A substitutional P impurity at the Se site in Zn<sub>4</sub>SeS<sub>3</sub> in P-43m (ordered alloy) was studied in HSE06 (remark: not checked against measurements), where its most positive thermodynamically stable charge state equals 1 e and its lowest thermodynamically stable charge state equals -1 e. Within HSE06, a substitutional Ti impurity at the Ga site in Ga<sub>3</sub>AlP<sub>4</sub> in P-43m (ordered alloy) (remark: this method missed its lab check) is found to have a most positive thermodynamically stable charge state of 1 e and a lowest thermodynamically stable charge state of -1 e. Within DD-RSH-CAM, a Cl interstitial in monoclinic Ga<sub>2</sub>O<sub>3</sub> (remark: a lower state may be missing; a further charge may be stable; the carriers may be the host's own; a charge may not be stable; this method missed its lab check) is found to have a most positive thermodynamically stable charge state of 3 e. Within DD-RSH-CAM, C on Bi's site in BiSbTe3 in P2/m (an ordered alloy) (remark: this method missed its lab check) is found to have a most positive thermodynamically stable charge state of 1 e and a lowest thermodynamically stable charge state of -1 e. Within DD-RSH-CAM, a Li interstitial in zinc-blende AlP (remark: a lower state may be missing; this method missed its lab check) is found to have a most positive thermodynamically stable charge state of 1 e and a lowest thermodynamically stable charge state of 0.00 e. Within r²SCAN+rVV10 with HSE06 band edges, a substitutional Mo impurity at the Zn site in MgZnSe<sub>2</sub> in P-4m2 (ordered alloy) is found to have a most positive thermodynamically stable charge state of 2 e and a lowest thermodynamically stable charge state of -1 e. Within DD-RSH-CAM, a substitutional Ru impurity at the Ge site in Ge<sub>4</sub>SeS<sub>3</sub> in P-1 (ordered alloy, Wyckoff position 2i, coordinated by 3 S at an average distance of 2.44 Å) is found to have a most positive thermodynamically stable charge state of 0.00 e. Within HSE06, a Co interstitial in luzonite Ga<sub>3</sub>AlAs<sub>4</sub> in P-43m (ordered alloy) (remark: a lower state may be missing; a further charge may be stable; this method missed its lab check) is found to have a most positive thermodynamically stable charge state of 1 e and a lowest thermodynamically stable charge state of 0.00 e. A substitutional Cd impurity at the Hf site in HfZrO<sub>4</sub> in P-1 (ordered alloy) was studied in r²SCAN with HSE06 band edges (remark: a further charge may be stable), where its most positive thermodynamically stable charge state equals 0.00 e and its lowest thermodynamically stable charge state equals -2 e. A K interstitial in Dy<sub>2</sub>O<sub>3</sub> in Ia-3 was studied in HSE06 (remark: a lower state may be missing; the carriers may be the host's own; a further charge may be stable; this method missed its lab check), where its most positive thermodynamically stable charge state equals 1 e and its lowest thermodynamically stable charge state equals 0.00 e. An Au interstitial in B1 PbS was studied in r²SCAN+rVV10 with HSE06 band edges (remark: a lower state may be missing; this method missed its lab check), where its most positive thermodynamically stable charge state equals 1 e and its lowest thermodynamically stable charge state equals 0.00 e. Within DD-RSH-CAM, a substitutional Ag impurity at the Ti site in Pb<sub>2</sub>ZrTiO<sub>6</sub> in R3m (remark: a further charge may be stable) is found to have a most positive thermodynamically stable charge state of 1 e and a lowest thermodynamically stable charge state of -3 e. Within r²SCAN with HSE06 band edges, a substitutional Re impurity at the Zn site in zinc-blende ZnS (remark: a further charge may be stable; a charge may not be stable) is found to have a most positive thermodynamically stable charge state of 3 e. Pb on Ta's site in ferroelectric LiTaO3 in R3c was studied in DD-RSH-CAM (remark: this method missed its lab check), where its most positive thermodynamically stable charge state equals 3 e and its lowest thermodynamically stable charge state equals -3 e. Within r²SCAN+rVV10 with HSE06 band edges, a substitutional As impurity at the Al site in GaAlSb<sub>2</sub> in P-4m2 (ordered alloy) (remark: a charge may not be stable) is found to have a most positive thermodynamically stable charge state of 2 e. Within DD-RSH-CAM, Zr on Zn's site in Zn2SnO4 in P4122 (on the 4a site with 6 O neighbours at a mean 2.13 Å) (remark: a further charge may be stable) is found to have a most positive thermodynamically stable charge state of 2 e and a lowest thermodynamically stable charge state of 0.00 e.